GGA-PBE gives antiperovskite Ca3PbO (Pm-3m) a formation energy of -1.55 eV/atom.

GGA-PBE predicts that PTO (P4_122) has a computed E_g of 2.07 eV.